Calculated properties

r2SCAN molecular dynamics run on Si(100)-(2×1), with one NH2 and one H on each dimer, and every NH2 on the same side of the row, recoil ejection of NH2 from the surface, kick along the outward normal to the group NH2 as a whole, which has 1 N-Si bond to the surface and whose N lies 0.61 Å below the highest atom, 1.18 nm² cell at 0 K (remark: not checked against measurements) finished: estimated residual outward kinetic energy of NH2 after escape, for a recoil energy of 4.814 eV = 0.19 eV, estimated residual outward kinetic energy of NH2 after escape, for a recoil energy of 5.701 eV = 1.24 eV
r2SCAN molecular dynamics run on aminated monoclinic HfO2(001), with 3.8 bridging NH2 and 3.8 bridging OH per nm², recoil ejection of NH2 from the surface, kick along the outward normal to the group NH2 as a whole, which has 2 N-Hf bonds to the surface and whose N lies 0.82 Å below the highest atom, 1.06 nm² cell at 0 K (remark: not checked against measurements) finished: estimated residual outward kinetic energy of NH2 after escape, for a recoil energy of 5.858 eV = 0.07 eV, estimated residual outward kinetic energy of NH2 after escape, for a recoil energy of 6.304 eV = 0.54 eV, estimated residual outward kinetic energy of NH2 after escape, for a recoil energy of 7.311 eV = 1.45 eV